Q: What does PBEsol on HSE06 geometries give for P on Si's site next to vanadium (V, which isn't a vacancy) on Si's site in 4H-SiC in P63mc (4H polytype, charge +1, spin 1/2, on the quasi-cubic site of Si and the quasi-cubic site of Si, about C1 symmetry, nucleus: C with 3 Si at 1.87 to 1.89 Å and 1 V at 1.95 Å, 1.95 Å from the atom with the most spin)?
A: The isotropic HFCC for ¹³C is -14.2 MHz, the anisotropic ¹³C HFC A_aniso (A∥ = A_iso + 2A_aniso) is 0.65 MHz and the spin-up minus spin-down electron count in the atom's Voronoi cell is -0.007 electrons.